Calculations on Ta4CrC5 [R-3m] ((10-10) plane strained biaxially by -1.5%, remaining dimensions unchanged) with PET-OMat-S (machine-learned potential) yield a strain energy of 10.29 meV/atom and an average in-plane stress (tensile positive) of -10.77 GPa. With DFT (PBEsol), we obtain for Ba2LaCu2TlO7 [Pmm2] (+0.5% strain applied along the [001] axis) a strain energy of 0.133 meV/atom and a uniaxial stress (tension positive) of 0.638 GPa.